Calculated properties

- bond-breaking step (CH3)2NNH2* → CH3N(CH2)NH2* + H* on chlorine-precovered rhodium (111), 6.0 Cl nm⁻², cell cross-section 1.01 nm^2: r²SCAN+rVV10//rev-vdW-DF2 (remark: the same calculation in rev-vdW-DF2 missed its lab check on clean surfaces' barriers; the slab's lower magnetic state isn't used) activation energy (Ea) relative to the adsorbed reactant state 0.64 eV, difference in gas-referenced transition-state energy between the covered and clean surfaces (covered − clean) 0.17 eV
- H-elimination step cyclo[CCHCH(O)CHCH]* → cyclo[CCCHCH(O)CH]* + H* on an Ir(100) slab: rev-vdW-DF2 (remark: this method missed its lab check) activation energy (Ea) relative to the adsorbed reactant state 0.49 eV
- dissociation of adsorbed CH3CH2OH into adsorbed CH3CHOH and H on CH2CHCH2-precovered Ru(0001) (2.9 CH2CHCH2 per nm²), cell cross-section 1.02 nm^2: r²SCAN+rVV10//rev-vdW-DF2 (remark: the same calculation in rev-vdW-DF2 missed its lab check on clean surfaces' barriers) activation energy (Ea) relative to the adsorbed reactant state 0.82 eV, reverse activation barrier from the separately adsorbed products 1.17 eV